Simulation summary

compound & symmetry & case & functional & remark & result \\
\hline
cubic Sc2O3 & Ia-3 & Al on Sc's site next to F on O's site, charge -1, C1 symmetry, atom: the defect's Al, with 5 O and 1 F as neighbours & r²SCAN & - & largest eigenvalue of the on-site force-constant matrix (all other atoms held fixed) 19.5 eV/Å²; middle eigenvalue of the on-site force-constant matrix with all other atoms held fixed 15.1 eV/Å²; lowest eigenvalue of the single-atom Hessian (all other atoms frozen) 11.9 eV/Å² \\
non-crystalline In-Zn oxide of metal composition In:Zn = 1:2 & - & 20 non-hydroxyl O atoms (those within 4 Å of the defect) at an O vacancy holding two H (charge +2; as one H on metal and a hydroxyl; the missing O was bonded to 2 In and 2 Zn; nearest metals In at 2.1 Å, Zn at 2.1 Å, Zn at 2.4 Å, In at 2.8 Å and Zn at 3.0 Å) & r²SCAN & not checked against measurements; a learned potential made the glass; without the cell's charged background, about 0.2 eV higher per unit of positive charge & average O 1s XPS binding-energy shift (initial-state approximation, referenced to the same atoms without the defect) 0.18 eV \\
interface-adjacent O vacancy for o-HfO$_2$(100) on a-SiO$_2$ & - & 1.9 Å into the amorphous SiO2 from interface 1, total charge +1, reaction: Si-H-Si → Si-Si + H on a nearby anion & r²SCAN & one path at one site in one model; only H's modes are counted; not checked against measurements & ΔZPE of the forward barrier for H -0.077 eV; zero-point energy of the transition state minus that of the reactant state, with deuterium -0.055 eV; ZPVE correction to the reverse reaction barrier with H -0.147 eV; zero-point vibrational energy correction to the reverse activation barrier, deuterium isotope -0.104 eV; ZPE correction to the reaction energy (H) 0.069 eV; ZPE correction to ΔE$_{rxn}$ with D in place of H 0.049 eV \\
Ir(CH$_3$C(O)CHC(CH$_2$)O)(CO)$_2$ surface species on the (100) facet of Ir & - & - & rev-vdW-DF2 & - & total net Bader charge summed over the adsorbate atoms -0.47 e; change in work function due to adsorption of one adsorbate per 1.86 nm² -0.45 eV; highest adsorbate normal-mode frequency (harmonic approximation) 3084 cm^-1 \\
monoclinic HfO2 & P21/c & Ti on Hf's site next to interstitial N, net spin 1 μB at charge +2 and 0 μB at charge +1 & DD-r²SCAN & a lower electronic state was found; other motions may carry the capture; such barriers missed their lab check, and real ones can be far lower & E$_b$ (Marcus), electron capture, q = +2 0.49 eV \\
a free-standing (100) film of 6 cation layers cut from polar orthorhombic (Pca21) HfO2 & - & polar axis c, 1×2 cell, bare, doped with 1 Zr for Hf per 51 Å² cell, dopants in the outermost cation layer & PBEsol on r²SCAN+rVV10 geometries & not checked against measurements & solution energy (taking up monoclinic ZrO2 and giving off monoclinic HfO2) -0.131 eV per Zr; doping-induced change in the vacuum level difference (dopant-side surface minus opposite surface) -0.05 eV \\
solid Zr(C20H29)(C7H7) (C20H29 has SMILES c1c(C2CCCC2)c[c-](C2CCCC2)c1C1CCCC1, C7H7 has SMILES C1=CC=C[CH-]C=C1) & - & molecular crystal, space group Pna21, 8 formula units per primitive cell, an ordered model of a disordered crystal & r²SCAN-D4//rev-vdW-DF2 & the same calculation in rev-vdW-DF2 missed its lab check on differences between like compounds & sublimation energy excluding zero-point and thermal contributions 145.6 kJ mol⁻¹; enthalpy of sublimation at 298 K, estimated as the static sublimation energy minus 2RT 140.7 kJ mol⁻¹; D4 dispersion contribution to the static sublimation energy 99.5 kJ mol⁻¹ \\
homogeneous gas-phase protolytic reaction between Hf(OH)$_2$I$_2$ and H$_2$O producing Hf(OH)$_3$I and HI & - & - & PBE0-D3(BJ)//ωB97X-D3(BJ) & the same calculation in ωB97M-V missed its lab check on transition metals' reaction enthalpies & molar reaction enthalpy Δ$_r$H at T = 298 K 21.0 kJ mol⁻¹ \\
rutile SnO2 & P42/mnm & N on O's site next to N on O's site, charge +2, spin 1, about C1 symmetry & PBEsol on HSE06 geometries & - & total spin population on the N atoms 1.50 electrons; total spin population on the O atoms 0.33 electrons; total spin population on the Sn atoms 0.17 electrons \\
corundum (Al$_2$O$_3$) & - & defect pair of substitutional Zr on the Al site and substitutional Ga on the Al site ($\mathrm{Zr_{Al}}$–$\mathrm{Ga_{Al}}$), charge 0, spin 1/2, about C1 symmetry, nucleus: O with 3 Al at 1.82 to 1.94 Å and 1 Zr at 2.09 Å, 2.09 Å from the atom with the most spin & HSE06 & this charge is never the stable one & Fermi contact hyperfine coupling a$_{iso}$ of ¹⁷O 0.28 MHz; A$_{dip}$(¹⁷O) (A∥ = A$_{iso}$ + 2A_dip) -5.18 MHz; ¹⁷O quadrupole coupling constant -2.71 MHz; η 0.80; atomic spin population (Voronoi partitioning) 0.061 electrons; site-projected net spin of p character (PAW sphere) 0.013 electrons \\
baddeleyite (ZrO$_2$) & - & defect pair of substitutional Sc on the Zr site and substitutional Cl on the O site ($\mathrm{Sc_{Zr}}$–$\mathrm{Cl_{O}}$), charge +1, spin 1/2, on the O site with 3 Zr at a mean 2.09 Å, about C1 symmetry, nucleus: Sc with 6 O at 2.01 to 2.30 Å and 1 Cl at 2.41 Å, part of the defect, 2.3 Å from the atom with the most spin & r²SCAN on HSE06 geometries & this charge is never the stable one & atomic spin population (Voronoi partitioning) -0.007 electrons \\
GaAs (F-43m) with Zr on 3.12% of the Ga sites (6.9×10²⁰ cm⁻³) & - & periodic array of neutral dopants, at the undoped r2SCAN lattice, no spin-orbit coupling & TASK on r²SCAN geometries & not checked against measurements & relative conduction band velocity at E$_F$ assuming one electron per dopant (doped over undoped, with the dopant-array band-folding correction) 0.88; Bloch character of the unfolded conduction band at the filling level for one electron per dopant atom 82 %; Zr contribution to the conduction band at the energy reached by filling it with one electron per dopant 5.3 %; projected weight of the undoped conduction band on the atom to be replaced, at the level one electron per dopant would reach 1.9 % \\
4H-SiC & - & defect pair of a Si vacancy and substitutional vanadium on the Si site, first defect on the hexagonal (h) and second on the cubic (k) Si site, net magnetic moment 1 μB when the charge is -2 and 0 μB when it is -3 & DD-r²SCAN + one-dimensional multiphonon theory with HSE06 coupling & the spin is unsure; may be a broken-symmetry spin state; such values missed their lab check badly, and real capture can be far faster & electron capture cross section by direct multiphonon emission at room temperature for the defect in charge state -2 1.1e-20 cm² \\
interstitial S in the Pd(100) subsurface & - & S coverage of 1.6 atoms/nm², most favorable site 2.15 to 4.3 Å beneath the surface & rev-vdW-DF2 & - & ν$_{min}$(S) (lowest of 3 modes, fixed host) 377 cm^-1; wavenumber ν̃ of the second highest of three localised sulfur vibrations in a static lattice 397 cm^-1; largest of the three sulfur vibration frequencies in the rigid-lattice approximation 398 cm^-1 \\
rhombohedral perovskite LaAlO$_3$ & - & defect pair of the H interstitial and substitutional Mg on the Al site ($\mathrm{H_{i}}$–$\mathrm{Mg_{Al}}$), q = -2, point group C1 & PBEsol at r²SCAN's lattice & may depend on the cell's size and k-points & interatomic distance d_H–La from the defect H, averaged over 2 adjacent La atoms 2.019 Å \\
IrSi & Pnma, no. 62 & freestanding [010]-oriented nanowire, 1.05 nm in diameter,, 20-atom Ir$_{10}$Si$_{10}$ repeat unit & PBEsol on rescaled r²SCAN geometries & this method missed its lab check on elements' work functions & electron work function 4.76 eV \\
the reaction SiH3N(CH3)2* → N(CH3)2* + SiH3* on Si-terminated NbSi2(10-12) precovered with 7.8 CH3 per nm² & - & 1.53 nm² cell & RPBE//rev-vdW-DF2 & the saddle has no imaginary mode on a rigid slab; the surface itself rearranges; the layer rearranges into a higher form than its reference, and a lower one may exist; may include a further rebuilding of the surface; it binds differently on the clean surface & change in transition-state energy from the clean surface, with both energies relative to the gas 3.05 eV \\
Ru(0001) with a quarter monolayer of atomic oxygen adsorbed at hcp hollows in a (2×2) arrangement & - & O atom (bonded to P, and to Ru of the surface) of intact adsorbed BuPO3H2, surface concentration Γ = 0.57 nm⁻² & r²SCAN+rVV10 & - & oxygen–phosphorus bond length 1.51 Å; interatomic distance of the O-Ru bond (adsorbate to substrate) 2.08 Å; z − z(top heavy atom of the adsorbate-free surface) 0.9 Å \\
cubic Y2O3 & Ia-3 & F on O's site next to Ge on Y's site, charge -1, spin 1/2, on the Y site with 6 O at a mean 2.28 Å, about C1 symmetry, nucleus: Ge with 2 O at 1.89 to 1.92 Å, part of the defect and with the most spin & r²SCAN on HSE06 geometries & the isotropic part lacks core polarization & isotropic ⁷³Ge hyperfine constant -64.2 MHz; anisotropic ⁷³Ge hyperfine coupling constant b (A∥ = a + 2b) -29.3 MHz \\
polar orthorhombic Hf$_{0.5}$Zr$_{0.5}$O$_2$ (space group 29) with a cation-site Ce fraction of 12.5% & - & (001) film with ε$_{xx}$ = ε$_{yy}$ = -2% in the film plane, one Hf$_{14}$Zr$_{14}$Ce$_4$O$_{64}$ SQS supercell, homogeneous reversal via space group Pbcm, O atoms traversing the cation planes & HSE06 on r²SCAN+rVV10 geometries & - & computed band gap (at the transition state) 3.89 eV \\
excess boron atom in a-TaN & - & averaged over supercells, rate-determining saddle of the easiest path percolating through the periodic cell & r²SCAN & a learned potential made the glass & nearest-neighbour distance of B 1.81 Å; number of nearest neighbours of B 6 \\
Y at the coincidence-site interface joining Mo(001) to TiN(001) & - & 1 solute per 0.79 nm², 8:9 surface unit cell match, twist angle 45°, TiN strain -0.7% and -0.7% & PBEsol & the same calculation in r2SCAN missed its lab check; an idealized interface, with no sites tried inside the TiN & Rice-Wang change in work of separation per solute atom, solute on the TiN fracture surface (negative if embrittling) 2.69 eV \\
Cu & Fm-3m, no. 225 & interstitial H paired with Rh substituting for Cu, 108-site cell, d$_{pair}$ = 1.73 Å, 4 host neighbors in common, CN(H–Cu) = 5 & r²SCAN & not checked against measurements & pair binding energy (positive when binding is favorable) 0.213 eV \\
β-Si3N4(0001) with 6.0 F and 6.0 NH per nm² & - & etch step (*N)2SiF2 + HF(g) + HF(g) → (*N)SiF3 + *NH + HF(g) (HF breaking the Si-N back bond, with a second HF as the proton's relay; once the site has reacted with 1 HF; the site also has a dative bond to *NH2), 1.50 nm² cell & transition-state theory on HSE06-D3(BJ)//r²SCAN+rVV10 with a ωB97M-V cluster correction & r2SCAN+rVV10 missed its lab check on barriers; a higher saddle may lie on the way; a lower path may exist & log10(k/s⁻¹) for barrier crossing from the adsorbed state at 25 °C -14.6; log10(k/s⁻¹) for barrier crossing from the adsorbed state at 250 °C -3.3; log10(k/s⁻¹) for barrier crossing from the adsorbed state at 600 °C 2.7 \\
vacuum-separated ZrO$_2$ (001) slab containing 6 cation planes and constructed from the non-centrosymmetric orthorhombic structure (space group Pca2_1) & - & polar axis: c, cell: 1×2 (53 Å²), adsorbates per cell: 2 OH⁻ on the positive face and 2 H⁺ on the negative, doping per cell: 1 Ce_Zr, dopant position: outermost cation layer of the negative face & r²SCAN+rVV10 & not checked against measurements; sensitive to the arrangement of H; the k-mesh can miss a band edge & ionization energy at the positive polar face 6.70 eV; ionization energy of the negative polar surface 6.35 eV; electron affinity E$_{vac}$ − E$_C$ on the side with positive bound polarization charge 4.65 eV; electron affinity (negative polarization face) 4.31 eV; computed band gap (counting any surface states) 2.05 eV \\
reactant complex of the gas-phase ligand exchange TiCpCl3 + AlCl3 → TiCl4 + AlCpCl2 & - & 2S+1 = 1 & ωB97X-D3(BJ) & - & S − ΣS(free reactants) at 298 K, 1 bar -181.8 J/(mol K); length of the extra chlorine-aluminum bond connecting the two reaction partners 2.32 Å; MBO of the extra Cl–Al bond between the two reactants 0.58; net charge of the first reactant fragment from Hirshfeld population analysis 0.31 e \\
aqueous conversion of [Pt(C2H6NO)(OH)3(H2O)] (octahedral, singlet, ligand bound by 1 alcohol O and 1 amine N) to [Pt(C2H7NO)(OH)4(H2O)] (octahedral, singlet, ligand bound by 1 amine N, protonated at alcohol O) & - & balanced by liquid water; ligand, in any protonation state: ethanolamine & r²SCAN-D4/SMD//B3LYP-D4 with no outer waters & not checked against measurements & ΔG°(25 °C) 6.1 kJ mol⁻¹ \\
rupture of the Si–N linkage of SiF$_3$–N(SiH$_3$)$_2$ (a molecular model of silicon nitride) on reaction with the F⁻ ion in water & - & microsolvated by 2 extra waters, 1 mol/L etchant, associative route & PBE0-D3(BJ)/SMD//B3LYP-D4 & this method missed its lab check & Gibbs energy change from the separated reactants to the first intermediate (adduct) at 25 °C -39.2 kJ mol⁻¹; Gibbs free energy change ΔG on going from the separated reactants to the second TS (Si–O bond formation) at 25 °C -9.6 kJ mol⁻¹; second-intermediate free energy referenced to the free reactants (adduct, 25 °C) -16.3 kJ mol⁻¹; Gibbs energy ΔG of transition state 3 (involving 2 hydrogen transfers) at 25 °C referenced to the reactants at infinite separation 12.1 kJ mol⁻¹; ΔG(INT3, adduct) vs. separated reactants at 25 °C -36.1 kJ mol⁻¹; Gibbs free energy of the fourth transition state (Si-N bond cleavage) relative to the separated reactants at 25 °C -32.9 kJ mol⁻¹ \\
Al(hfac)(CH3)2 adsorbed on Al/Cu-terminated η2-CuAl(001) (axes b < c < a) & - & hfac: hexafluoroacetylacetonate & rev-vdW-DF2 & - & longest intra-adsorbate C-F bond length 1.37 Å \\
N_O with added H near the a-HfO$_2$/a-In$_3$GaZn$_2$O$_8$ interface & - & at a depth of 0.5 Å in amorphous In$_3$GaZn$_2$O$_8$ from interface 1 & HISS & one site in one model; a metastable level in HSE06; the passivant doesn't stay bonded at the defect; includes a wider rearrangement of the stack; the same calculation in HSE06 missed its lab check & (+6/+5) charge transition level above the a-In$_3$GaZn$_2$O$_8$ VBM 2.19 eV; (+3/+2) charge transition level above the a-In$_3$GaZn$_2$O$_8$ VBM 1.73 eV; (+2/+1) charge transition level above the a-In$_3$GaZn$_2$O$_8$ VBM 1.59 eV \\
MgO & Fm-3m & Ga on Mg's site next to N on O's site, in its lowest form at each charge & DD-r²SCAN & the pair may not be bound; not checked against measurements & (2+/1+) defect level above the top of the valence band 1.37 eV; pressure coefficient of the (+2/+1) transition level relative to the valence band maximum -21 meV/GPa; d[E$_C$ − ε(+2/+1)]/dP 86 meV/GPa \\
InAs & - & Zn interstitial ($\mathrm{Zn_{i}}$), q = +2, n$_{def}$ = 1 × 10²⁰ cm⁻³, no scattering by free carriers & r²SCAN + T-matrix and Boltzmann transport & this method missed its lab check on dopants that give free carriers; the defect's scattering is probably a little low; the host's gap nearly or wholly closes in this functional & LTC at room temperature with the defect modelled as massless and altering only the interatomic force constants 16.1 W/(m·K) \\